transition-state theory on HSE06-D3(BJ)//r2SCAN+rVV10 run on a-WO3 surface (4.1 OH nm⁻²) representing the native oxide of tungsten, reaction O-H* + Hf(NMe2)4 → O-Hf(NMe2)3* + HNMe2 (Hf(NMe2)4 = tetrakis(dimethylamido)hafnium) at a full inhibitor layer of (dimethylamino)trimethylsilane (bound by SiMe3(NMe2) + H* → SiC3H9* + C2H7N; 2.7 per nm²), 1.46 nm² surface unit cell, gas-phase pressure of 10 Pa (remark: not checked against measurements; a surface atom is drawn up, over an unknown barrier; from a constrained structure, not a true saddle; one patch of a glass that a learned potential made; the true top may be higher; with estimated vibrations) finished: log k (base 10, k in s⁻¹) for the surface reaction from the adsorbed state at 250 °C = -18.3
transition-state theory on optB88-vdW//r2SCAN+rVV10 run on a-MoO3 with 4.1 OH/nm² (Mo native oxide model), reaction [C4H9S]* + MoCl5 → Cl* + [C4H9S]MoCl4 at a full inhibitor layer of butanethiol (bound by BuSH + OH* → C4H9S* + H2O; 4.1 per nm²), less one molecule per cell,, 1.46 nm² surface unit cell, gas-phase pressure of 10 Pa (remark: not checked against measurements; one patch of a glass that a learned potential made; with estimated vibrations) finished: log k (base 10, k in s⁻¹) for the surface reaction from the adsorbed state at 400 °C = 7.7
transition-state theory on optB88-vdW//r2SCAN+rVV10 run on a-SiO2 (4.1 OH/nm²), reaction O-[C3H9Si]* + Ru(EtCp)2 → O-Ru(EtCp)* + [C3H9Si]EtCp (Ru(EtCp)2 = bis(ethylcyclopentadienyl)ruthenium) at a full inhibitor layer of (diethylamino)trimethylsilane (bound by SiMe3(NEt2) + H* → SiC3H9* + C4H11N; 2.8 per nm²), less one molecule per cell,, 1.45 nm² surface unit cell, gas-phase pressure of 10 Pa (remark: not checked against measurements; a higher saddle may lie on the way; from a constrained structure, not a true saddle; one patch of a glass that a learned potential made; the slab has a lower form; with estimated vibrations) finished: log k (base 10, k in s⁻¹) for the surface reaction from the adsorbed state at 250 °C = -26.7
transition-state theory on rev-vdW-DF2//r2SCAN+rVV10 run on clean Mo(110) surface, reaction [C4H9O3P]H* + MoOCl4 → [C4H9O3P]MoOCl3* + HCl at a full inhibitor layer of butylphosphonic acid (bound by BuPO3H2 → PC4H10O3* + ½ H2; 5.9 per nm²), less one molecule per cell,, 1.54 nm² surface unit cell, gas-phase pressure of 10 Pa (remark: not checked against measurements; each molecule is taken to wait as the bound ion; from a constrained structure, not a true saddle; its electronic state is in doubt; the adsorbed precursor is ionized, so this holds only at about one per cell; the reference layer relaxed to a lower form; with estimated vibrations) finished: log k (base 10, k in s⁻¹) for the surface reaction from the adsorbed state at 400 °C = -13.6
transition-state theory on rev-vdW-DF2//r2SCAN+rVV10 run on clean Ru(0001) surface, reaction [I]* + HfCp(NMe2)3 → NMe2* + [I]Hf(C5H5)(NMe2)2 (HfCp(NMe2)3 = (cyclopentadienyl)tris(dimethylamido)hafnium) at a full inhibitor layer of iodoethane (bound by EtI → C2H4* + I* + ½ H2; 2.5 per nm²), 1.57 nm² surface unit cell, gas-phase pressure of 10 Pa (remark: not checked against measurements; from a constrained structure, not a true saddle; with estimated vibrations) finished: log k (base 10, k in s⁻¹) for the surface reaction from the adsorbed state at 250 °C = -14.0
transition-state theory on rev-vdW-DF2//r2SCAN+rVV10 run on clean W(110) surface, reaction [CH3O3S]* + Hf(NMe2)4 → NMe2* + [CH3O3S]Hf(NMe2)3* (Hf(NMe2)4 = tetrakis(dimethylamido)hafnium) at a full inhibitor layer of methanesulfonic acid (bound by MeSO3H → CH3SO3* + ½ H2; 6.1 per nm²), 1.48 nm² surface unit cell, gas-phase pressure of 10 Pa (remark: not checked against measurements; an inhibitor lifts off the surface, over an unknown barrier; from a constrained structure, not a true saddle; includes a rearrangement of the surface; with estimated vibrations) finished: log k (base 10, k in s⁻¹) for the surface reaction from the adsorbed state at 250 °C = -58.9
transition-state theory on HSE06-D3(BJ)//r2SCAN+rVV10 run on a-HfO2 (6.7 OH/nm²), reaction MoO2Cl2 → MoO2Cl* + Cl* at a full inhibitor layer of trimethoxy(propyl)silane (bound by Si(nPr)(OMe)3 + H* → SiC5H13O2* + CH4O; 2.5 per nm²), less one molecule per cell,, 1.19 nm² surface unit cell, gas-phase pressure of 10 Pa (remark: not checked against measurements; from a constrained structure, not a true saddle; one patch of a glass that a learned potential made; with estimated vibrations) finished: log k (base 10, k in s⁻¹) for the surface reaction from the adsorbed state at 400 °C = 10.0
transition-state theory on ωB97M-V//r2SCAN+rVV10 run on amorphous Si3N4 slab terminated by F (4.3 per nm²) and NH (4.3 per nm²), reaction HfCp(NMe2)3 → Hf(C5H5)(NMe2)2* + NMe2* (opening one of the surface's Si-N bonds; HfCp(NMe2)3 = (cyclopentadienyl)tris(dimethylamido)hafnium), 1.16 nm² surface unit cell, gas-phase pressure of 10 Pa (remark: r2SCAN+rVV10 missed its lab check on sticking probabilities; a higher saddle may lie on the way; crowded by its periodic images; its edge-sharing tetrahedra may be unusually reactive; one patch of a glass that a learned potential made; the adsorbed molecule has a nearly broken bond; the saddle covers only part of the step; the slab has a lower form; with estimated vibrations) finished: log k (base 10, k in s⁻¹) for the surface reaction from the adsorbed state at 250 °C = 9.1
transition-state theory on rev-vdW-DF2//r2SCAN+rVV10 run on a-TiO2 (4.1 OH/nm²), reaction Ru(tmm)(CO)3 → Ru(tmm)(CO)2* + CO (Ru(tmm)(CO)3 = tricarbonyl(trimethylenemethane)ruthenium) at a full inhibitor layer of (dimethylamino)trimethylsilane (bound by SiMe3(NMe2) + H* → SiC3H9* + C2H7N; 3.4 per nm²), less one molecule per cell,, 1.46 nm² surface unit cell, gas-phase pressure of 10 Pa (remark: not checked against measurements; one patch of a glass that a learned potential made; with estimated vibrations) finished: log k (base 10, k in s⁻¹) for the surface reaction from the adsorbed state at 250 °C = -4.1
transition-state theory on optB88-vdW//r2SCAN+rVV10 run on clean Cu(111) surface, reaction [C6H4N3]* + Hf(NMe2)4 → NMe2* + [C6H4N3]Hf(NMe2)3* (Hf(NMe2)4 = tetrakis(dimethylamido)hafnium) at a full inhibitor layer of benzotriazole (bound by benzotriazole → C6H4N3* + ½ H2; 4.7 per nm²), less one molecule per cell,, 1.48 nm² surface unit cell, gas-phase pressure of 10 Pa (remark: not checked against measurements; an unconfirmed saddle; with estimated vibrations) finished: log k (base 10, k in s⁻¹) for the surface reaction from the adsorbed state at 250 °C = -10.2
transition-state theory on rev-vdW-DF2//r2SCAN+rVV10 run on OH/H-terminated Si(100)-(2×1) (one of each per dimer, all OH on the same side of the dimer row), reaction O-[C3H9Si]* + MoO2Cl2 → O-MoOCl2(O[C3H9Si])* at a full inhibitor layer of (dimethylamino)trimethylsilane (bound by SiMe3(NMe2) + H* → SiC3H9* + C2H7N; 3.4 per nm²), less one molecule per cell,, 1.18 nm² surface unit cell, gas-phase pressure of 10 Pa (remark: not checked against measurements; with estimated vibrations) finished: log k (base 10, k in s⁻¹) for the surface reaction from the adsorbed state at 400 °C = 1.8
transition-state theory on rev-vdW-DF2//r2SCAN+rVV10 run on a-Al2O3 (7.2 OH/nm²), reaction Ru(tmm)(CO)3 → Ru(tmm)(CO)2* + CO (Ru(tmm)(CO)3 = tricarbonyl(trimethylenemethane)ruthenium) at a full inhibitor layer of aniline (bound by aniline + OH* → C6H6N* + H2O; 4.5 per nm²), less one molecule per cell,, 1.11 nm² surface unit cell, gas-phase pressure of 10 Pa (remark: not checked against measurements; from a constrained structure, not a true saddle; one patch of a glass that a learned potential made; the slab has a lower form; with estimated vibrations) finished: log k (base 10, k in s⁻¹) for the surface reaction from the adsorbed state at 250 °C = -21.9